Calculated properties

intermetallic Mg$_{2}$RuCu in P4/mmm / HSE06 / calculated VBM–CBM gap: 0.00 eV
Rb$_{2}$SeCl$_{4}$Br$_{2}$ in I4/mmm / HSE06 / calculated VBM–CBM gap: 2.92 eV
Na2UF6 in P321 / HSE06 / calculated VBM–CBM gap: 3.45 eV
Al$_{2}$Te$_{2}$ClBr in Cm / rVV10 / calculated VBM–CBM gap: 1.92 eV